DFT results

MoWMnO₆ [No. 7] was studied in r2SCAN+U, where its E_form equals -2.12 eV per atom.

Within DFT-r2SCAN, TaTi₂ZrN₄ [No. 10] is found to have an E_form of -1.69 eV per atom.

SnAlTlTe₃ [No. 63] was studied in r2SCAN+rVV10, where its E_form equals -0.41 eV per atom.

Within DFT-r2SCAN, KBS₃ [No. 14] is found to have an E_form of -0.82 eV per atom.

Within DFT-r2SCAN, Al₃PdY [No. 11] is found to have an E_form of -0.70 eV per atom.

AuNi₂Ba₈ [No. 12] was studied in DFT-r2SCAN, where its E_form equals -0.07 eV per atom.

Within r2SCAN+rVV10, LaMgAuTe3 [P21/m] is found to have an E_form of -1.10 eV per atom.

PuRbI₄ [No. 12] was studied in r2SCAN+rVV10, where its E_form equals -1.49 eV per atom.

Fe₄Nb₃Ge₄ [No. 71] was studied in DFT-r2SCAN, where its E_form equals -0.19 eV per atom.

NH₄CuPO₄·H₂O [No. 31] was studied in r2SCAN+rVV10, where its E_form equals -1.22 eV per atom.

PaLi₇O₆ [No. 1] was studied in DFT-r2SCAN, where its E_form equals -2.51 eV per atom.

Within r2SCAN+U, PuHgRbCl₆ [No. 163] is found to have an E_form of -1.83 eV per atom.

Ni₄Ti₁₁ [No. 136] was studied in DFT-r2SCAN, where its E_form equals -0.22 eV per atom.

Within DFT-r2SCAN, VMoPt14 [P4/mmm] is found to have an E_form of -0.24 eV per atom.

Within DFT-r2SCAN, Pd₄LaS₂ [No. 136] is found to have an E_form of -0.85 eV per atom.

Within r2SCAN+rVV10, LaTlTeS [No. 166] is found to have an E_form of -1.56 eV per atom.